Computed values

r2SCAN+rVV10 predicts that Pb4SeBr6 (Cm) has an energy above competing phases of 23 meV/atom. r2SCAN+rVV10 gives ordered In0.5Ga0.5Br2 (No. 52) an energy above competing phases of -8 meV/atom. DFT-r2SCAN gives La5LuIn2 (No. 47) an energy above competing phases of 23 meV/atom. r2SCAN+rVV10 gives ScRhO3 (No. 161) an energy above competing phases of 23 meV/atom. DFT-r2SCAN gives RaCaPb2F8 (I-4m2) an energy above competing phases of 38 meV/atom. r2SCAN+rVV10 gives GaSiS (No. 166) an energy above competing phases of 28 meV/atom. DFT-r2SCAN predicts that KCO2(NO3) (P1) has an energy above competing phases of 28 meV/atom. DFT-r2SCAN predicts that LiAl(SO4)2 (No. 12) has an energy above competing phases of 18 meV/atom. DFT-r2SCAN predicts that Na3AlF6 (No. 146) has an energy above competing phases of 14 meV/atom. DFT-r2SCAN gives VReO6 (P1) an energy above competing phases of 21 meV/atom. DFT-r2SCAN gives Co4BeGaSi2 (No. 123) an energy above competing phases of 58 meV/atom and a states at Fermi level of 0.23 per eV per atom. r2SCAN+rVV10 gives NaLiMg2As2 (No. 129) an energy above competing phases of 11 meV/atom.